Simulation summary

Compound  Case  Functional  Remark  Net Ir growth per cycle (100 °C) [atoms/nm²]  Net Ir growth per cycle (200 °C) [atoms/nm²]
iridium thermal ALD on Ir(111), precursor IrH(PF3)4, second reactant CH3CH2I, third reactant H2  doses: 10 Pa for 2 s then 100 Pa for 10 s then 100 Pa for 10 s, with 5 s purges  a mean-field microkinetic model on optB88-vdW//rev-vdW-DF2 (worse than guessing on published processes)  this model missed its lab check; no growth of Ir, with solid C favoured; that may be false, as this functional puts deposition too far uphill  0.00  0.0097